Simulation summary

Compound	Space group	System	Theory	Valence band maximum below the vacuum level [eV]
trigonal Tl$_{4}$V$_{2}$O$_{7}$ (thallium pyrovanadate)	P-3m1, No. 164	(10-11) surface plane, outermost layer 2 O, subsurface Tl, from the bulk band edges	hybrid DFT (HSE06)	6.0